Simulation summary

We ran DFT (r2SCAN) on ZrPt2 [Immm, #71] and found that its D_calc is 15.25 g cm⁻³, its average distance from each atom to its closest neighbor is 2.802 Å, its lattice parameter a is 3.475 Å, its unit-cell edge length b is 3.477 Å, its lattice parameter c is 8.678 Å and its average distance from the Zr site to its 12 nearest neighbors is 2.954 Å.
We ran DFT (r2SCAN) on WOs3P6Sb2 [Cm, #8] and found that its D_calc is 9.904 g cm⁻³, its average distance from each atom to its closest neighbor is 2.365 Å, its lattice parameter a is 11.15 Å, its unit-cell edge length b is 3.397 Å, its lattice parameter c is 10.48 Å and its conventional unit cell angle β is 90.95 degrees.
When Cd2ZnGe2O7 [P-42_1m, #113] is calculated with DFT (r2SCAN), the D_calc is 5.674 g cm⁻³, the average distance from each atom to its closest neighbor is 1.862 Å, the lattice parameter a is 7.959 Å, the lattice parameter c is 5.058 Å and the average distance from the Cd site to its 8 nearest neighbors is 2.560 Å.
When Cu2ZnGeS4 [P1, #1] is calculated with hybrid DFT (HSE06), the D_calc is 4.326 g cm⁻³, the average distance from each atom to its closest neighbor is 2.261 Å, the lattice parameter a is 6.513 Å, the unit-cell edge length b is 6.519 Å and the lattice parameter c is 7.538 Å. In the lab, Cu2ZnGeS4 (orthorhombic wurtz-stannite, Pmn21) shows a density of 4.35 g/cm³ (calculated from X-ray cell).
When Ca2CuRh3 [R-3m, #166] is calculated with DFT (PBEsol), the D_calc is 7.345 g cm⁻³, the average distance from each atom to its closest neighbor is 2.746 Å, the lattice parameter a is 5.306 Å, the lattice parameter c is 12.59 Å and the average distance from the Cu site to its 6 nearest neighbors is 2.597 Å.
When InZrN2 [P4/mmm] is calculated with DFT (r2SCAN), the D_calc is 7.670 g cm⁻³, the average distance from each atom to its closest neighbor is 2.316 Å, the lattice parameter a is 3.276 Å, the lattice parameter c is 4.722 Å and the average distance from the In site to its 6 nearest neighbors is 2.331 Å.
When Ta2C [I4/mcm, #140] is calculated with DFT (r2SCAN), the D_calc is 16.01 g cm⁻³, the average distance from each atom to its closest neighbor is 2.405 Å, the lattice parameter a is 5.521 Å, the lattice parameter c is 5.089 Å and the average distance from the C site to its 10 nearest neighbors is 2.433 Å. Experiment gives Ta2C (Mo2C type, P-3m1) a density of 14.8 g/cm³ (pycnometer).
We ran hybrid DFT (HSE06) on LuInO3 [R3c] and found that its D_calc is 8.477 g cm⁻³, its average distance from each atom to its closest neighbor is 2.140 Å, its lattice parameter a is 5.570 Å, its lattice parameter c is 14.78 Å and its average distance from the In site to its 6 nearest neighbors is 2.199 Å. In the lab, LuInO3 (P63cm) shows a density of 8.3 g/cm³.
When Rh4Ru [R-3m, #166] is calculated with DFT (PBEsol), the D_calc is 12.64 g cm⁻³, the average distance from each atom to its closest neighbor is 2.655 Å, the lattice parameter a is 2.669 Å, the lattice parameter c is 32.74 Å and the average distance from the Ru site to its 12 nearest neighbors is 2.658 Å.
We ran DFT (r2SCAN) on Sr2Pd4As3Bi [P-4m2, #115] and found that its D_calc is 8.063 g cm⁻³, its average distance from each atom to its closest neighbor is 2.714 Å, its lattice parameter a is 4.491 Å, its lattice parameter c is 10.56 Å and its average distance from the Bi site to its 4 nearest neighbors is 2.724 Å.
When ZnNbF6 [Fm-3m, #225] (-1.5% (001) biaxial strain) is calculated with DFT (r2SCAN), the D_calc is 3.639 g cm⁻³, the average distance from each atom to its closest neighbor is 1.969 Å, the shortest Zn–neighbor distance in the first coordination shell is 1.968 Å, the largest Zn–ligand distance in the first coordination shell is 2.038 Å and the strain perpendicular to the (001) plane is 0.607 %.
We ran r2SCAN+rVV10 on VNi2S6 [C2/m, #12] and found that its D_calc is 3.822 g cm⁻³, its average distance from each atom to its closest neighbor is 2.266 Å, its lattice parameter a is 11.27 Å, its unit-cell edge length b is 3.295 Å, its lattice parameter c is 9.445 Å and its conventional unit cell angle β is 116.7 degrees.
When Hg6TeS5 [P31m, #157] is calculated with DFT (PBEsol), the D_calc is 7.675 g cm⁻³, the average distance from each atom to its closest neighbor is 2.571 Å, the lattice parameter a is 7.336 Å, the lattice parameter c is 6.924 Å and the average distance from the Hg site to its 4 nearest neighbors is 2.598 Å.
We ran hybrid DFT (HSE06) on Be2CuScTe4 [Ama2] and found that its D_calc is 4.992 g cm⁻³, its average distance from each atom to its closest neighbor is 2.497 Å, its lattice parameter a is 8.525 Å, its unit-cell edge length b is 8.532 Å and its lattice parameter c is 11.65 Å.
We ran r2SCAN+rVV10 on ZrW2Se4Te2 [P3m1, #156] and found that its D_calc is 8.061 g cm⁻³, its average distance from each atom to its closest neighbor is 2.674 Å, its lattice parameter a is 3.367 Å, its lattice parameter c is 21.61 Å and its average distance from the Zr site to its 6 nearest neighbors is 2.934 Å.
When Sn4P5 [C2/m, #12] is calculated with DFT (PBEsol), the D_calc is 5.415 g cm⁻³, the average distance from each atom to its closest neighbor is 2.639 Å, the lattice parameter a is 12.45 Å, the unit-cell edge length b is 3.887 Å, the lattice parameter c is 8.932 Å and the conventional unit cell angle β is 116.6 degrees.